r²SCAN run on 4H-silicon carbide (P63mc), titanium–oxygen defect pair (Ti_Si–O_C), 4H polytype, charge +2, on the C site with 4 Si at 1.88 to 1.90 Å and the Si site with 4 C at 1.88 to 1.89 Å (remark: such values missed their lab check) finished: initial-state chemical shift of the Si 2p binding energy with respect to the defect-free host, averaged over 2 atoms located 3.3 Å from the center of the defect = 0.77 eV, initial-state chemical shift of the C 1s binding energy with respect to the defect-free host, averaged over 2 atoms located 3.6 Å from the center of the defect = 0.94 eV, initial-state chemical shift of the C 1s binding energy with respect to the defect-free host, averaged over 2 atoms located 3.8 Å from the center of the defect = 0.89 eV